We ran r2SCAN+rVV10 on BaSrAs2 (P-62m) and found that its electron effective mass is 0.32 mₑ. We ran r2SCAN on Hf2MnPd (Fm-3m) and found that its average partial charge on hafnium by Bader partitioning is 1.37 e, its average partial charge on manganese by Bader partitioning is -1.07 e and its average partial charge on palladium by Bader partitioning is -1.68 e. We ran HSE06 on C12H10Cl2HgN2O4 (P-1) and found that its theoretical smallest direct gap is 3.36 eV, its theoretical Eg^SOC is 3.33 eV and its theoretical smallest direct gap including spin–orbit coupling (SOC) is 3.33 eV. We ran r2SCAN on Sc6As5S (C2/m) and found that its N(EF) is 0.18 per eV per atom. We ran r2SCAN on Zr2CBi (P63/mmc) and found that its theoretical band gap Eg is 0.00 eV. We ran r2SCAN on La2Pd3AgAs4 (P-4m2) and found that its shear modulus μ is 32.9 GPa, its tensile modulus is 89.5 GPa, its Poisson coefficient is 0.36, its theoretical density is 8.27 g/cc, its modulus of hydrostatic compression is 107 GPa and its universal anisotropy index (5G_V/GR + KV/KR − 6) is 0.23. When Sr2Ga5Al3 (Ibam) is calculated with r2SCAN, the ρλ along the worst axis is 64.9 ×10⁻¹⁶ Ω m². We ran r2SCAN on MgHfZn2 (P4/mmm) and found that its shear modulus μ is 57.5 GPa, its tensile modulus is 143 GPa, its Poisson coefficient is 0.25, its theoretical density is 7.98 g/cc, its modulus of hydrostatic compression is 93.8 GPa and its universal anisotropy index (5G_V/GR + KV/KR − 6) is 1.6. We ran r2SCAN on Zr3Cu4P2 (P-62m) and found that its Zr 4d PDOS at EF (states/eV/Zr atom) is 0.80, its Cu 3d PDOS at EF (states/eV/Cu atom) is 0.096 and its P 3p PDOS at EF (states/eV/P atom) is 0.077. We ran r2SCAN on Y3Ge6N11 (P4bm) and found that its theoretical rate of change of the minimum vertical gap with the natural logarithm of volume is -1.80 eV and its modulus of hydrostatic compression is 89.4 GPa. When ScPd4Sb (C2/m) is calculated with r2SCAN, the atomic volume is 16.5 A^3/atom. When SrCa4Au5 (P4/mmm) is calculated with r2SCAN, the CIELAB lightness is 69, the CIELAB a* (+ red, − green) is 20, the color parameter b* is -2 and the chroma C* is 20.